## LaPtGa (P-6m2)
r2SCAN results
volume per atom: 23 Å^3/atom

## C8H20N2O2S (C2/c)
r²SCAN+rVV10 results
volume per atom: 8 Å^3/atom

## Y2MgIn (P4/mmm)
r2SCAN results
volume per atom: 27 Å^3/atom

## RaBiBS4 (C2/m)
r²SCAN+rVV10 results
volume per atom: 26 Å^3/atom